Computed values

Q: What does r2SCAN give for In4Au4Ba3 (Immm, No. 71)?
A: The mean Bader charge (Ba) is 1.26 e, the mean Bader charge (Au) is -1.14 e and the mean Bader charge (In) is 0.20 e.

Task: estimate the r2SCAN result for AlZnRhTi (F-43m, No. 216).
Answer: mean Bader basin volume (Ti) 9.9 Å³, mean Bader basin volume (Rh) 24.1 Å³, mean Bader basin volume (Zn) 15.1 Å³ and mean Bader basin volume (Al) 7.9 Å³

Q: What does r²SCAN+U+rVV10 give for FeCO7S (P-1, No. 2)?
A: The bulk over shear modulus is 1.68, the longitudinal sound speed is 4.11 km/s, the transverse sound speed is 2.37 km/s, the mean sound speed is 2.63 km/s, the Debye temperature is 339 K and the minimum lattice thermal conductivity is 0.92 W/(m K).

Q: What does r2SCAN give for ZrGe2 (Fddd)?
A: The unscreened plasma energy of free electrons is 5.47 eV, the least unscreened plasma energy over polarisations is 5.26 eV, the lowest plasmon is 17.91 eV, the sunlight absorbed by an opaque piece is 40 %, the daylight through a 10 nm film is 19 % and the width of hyperbolic range is 0.00 eV.

Q: What does r2SCAN give for V3CrGaSe8 (R3m, No. 160)?
A: The field gradient Vzz (Ga) is -0.49 ×10²¹ V/m², the field gradient's asymmetry (Ga) is 0.00, the quadrupole coupling size (Ga) is 2.02 MHz, the highest NQR line (Ga) is 1.01 MHz, the field gradient Vzz (Cr) is 0.33 ×10²¹ V/m² and the field gradient's asymmetry (Cr) is 0.00.

Q: What does r2SCAN give for ZnAu4Mg2Ca (R-3m, No. 166)?
A: The permittivity at 633 nm (ε1) is -12 and the permittivity at 633 nm (ε2) is 17.

Q: What does r2SCAN give for Pt2Mg2Sr (I4/mmm, No. 139)?
A: The states at the Fermi level per eV per atom of its element (Sr 4d) is 0.34 and the states at the Fermi level per eV per atom of its element (Pt 5d) is 0.19.

Task: estimate the r2SCAN result for Hf6P2S (C2/m).
Answer: states at the Fermi level 0.56 per eV per atom